DFT results

C3V2Zr2 [C2/m], (001) surface plane / r2SCAN meta-GGA / surface formation energy: 2.4 J m-2
Ag6NdZn6 [Immm], (011) surface plane / r2SCAN meta-GGA / surface formation energy: 1.1 J m-2
CrO4Rb2 [Pnma], (010) surface plane, spin polarisation off / r2SCAN meta-GGA / surface formation energy: 0.3 J m-2
La2SbSn [Cmcm], (111) surface plane / GGA-PBEsol / surface formation energy: 0.7 J m-2
CoNiSi4 [P4/mmm], (201) surface plane, spin polarisation off / r2SCAN meta-GGA / surface formation energy: 1.7 J m-2
FeIr5 [Cmmm], (130) surface / r2SCAN meta-GGA / surface formation energy: 2.9 J m-2
ErTe2Tl [R-3m], (10-17) surface plane / r²SCAN+rVV10 / surface formation energy: 0.4 J m-2
CoPt3Si8 [Pm-3m], (110) surface, no spin / DFT-LDA / surface formation energy: 1.4 J m-2